DFT results

With PBEsol on r²SCAN+rVV10 geometries, we obtain for an unsupported 6-cation-layer (100) slab cleaved from ferroelectric o-HfO2 (Pca21) (c as the polar axis, uptake of 1 HCl per surface in a 25 Å² cell) (remark: not checked against measurements; the bare film is only metastable) a mean HCl uptake energy per molecule, relative to the adsorbate-free film (negative if downhill) of -1.625 eV. Calculations on the etch step (*O)3Si(OSi(CH3)3) + HF(g) + HF(g) → (*O)2SiF(OSi(CH3)3) + *OH + HF(g) (HF breaking the Si-O back bond, with a second HF as the proton's relay) on amorphous SiO2 carrying 2.1 O-bound trimethylsilyl groups and 2.1 OH on each square nanometer (at the Si atom initially coordinated to four O atoms at 1.60, 1.60, 1.66 and 1.66 Å, breaking the 1.66 Å bond, 1.45 nm² supercell) with HSE06-D3(BJ)//r²SCAN+rVV10 (remark: not checked against measurements; a better way to the gas may need less; one patch of a glass that a learned potential made; one site of one small amorphous model; the reference surface relaxed to a lower form) yield a desorption energy E_des of the volatile product of 0.51 eV.